Calculated properties

r2SCAN+rVV10 gives polar o-HfO2 co-doped on the cation sublattice with Ca (3.12%) and Nb (6.25%) (fully relaxed (zero stress), one Hf29Nb2CaO64 SQS realization, single ferroelectric domain, Voigt axes 1 ∥ long lattice vector and 3 ∥ P counted from fluorite) (remark: not checked against measurements) an e33 of -1.37 C/m2, an e31 of -1.70 C/m2, an e32 of -1.49 C/m2, an e15 of -0.23 C/m2 and an e24 of 0.69 C/m2.

PBEsol ΔSCF on r2SCAN+rVV10 geometries gives a C atom (bonded to 3 H and N; one of 4 alike) of intact adsorbed Zr(NEtMe)4 on bare (100) face of MgO (surface coverage 0.71 nm⁻²) (remark: not checked against measurements) a C 1s binding energy shift relative to C bonded to 3 H and N in gas-phase TEMAZ of -0.83 eV.

HSE06 on r2SCAN geometries gives an In atom (neighbours O at 2.13, 2.17, 2.20, 2.20, 2.26 and 2.27 Å; nearest metal Zn at 3.18 Å; 4.9 Å from the defect) at an O vacancy holding one H (charge 0; as H on metal; the missing O was bonded to 3 In; nearest metals In at 2.0 Å, In at 2.2 Å, In at 2.4 Å, Zn at 3.4 Å and Zn at 3.5 Å) in In-Ga-Zn oxide (amorphous, 3:1:2 metal atomic ratio) (remark: a learned potential made the glass; it may ionize in a larger cell; this form is never the stable one in HSE06) a s-channel spin population in the atom's projector augmented-wave sphere of 0.003 electrons, a spin-up minus spin-down p occupancy of the atom's PAW sphere of 0.000 electrons and a d-orbital spin population in the atom's PAW sphere of 0.000 electrons.

HSE06 on r2SCAN geometries predicts that a Ga atom (neighbours O at 1.79, 1.83, 1.92, 1.99 and 2.12 Å; nearest metal Ga at 2.88 Å; 2.44 Å from the defect) at interstitial H (charge +1; as a hydroxyl; nearest metals Ga at 2.4 Å, In at 2.6 Å, Ga at 2.9 Å, In at 3.0 Å and In at 3.2 Å) in amorphous In-Ga mixed oxide with a molar In-to-Ga ratio of 1:1 (remark: such values missed their lab check; a learned potential made the glass) has a ⁷¹Ga quadrupolar coupling constant C_Q of -30.9 MHz and an EFG asymmetry parameter η of 0.18.